DFT results

HISS predicts that an O vacancy near the Al2O3/Ga-terminated GaAs(001) interface (0.1 Å into the amorphous Al2O3 from interface 2, the lower cation-terminated (001) face of GaAs against Al2O3, at a site bonded to 1 Al + 2 Ga) (remark: one site in one model; a lower structure may be missing; the same calculation in HSE06 missed its lab check) has a thermodynamic charge-state transition energy (+2/0) from the valence band top of GaAs of 0.29 eV.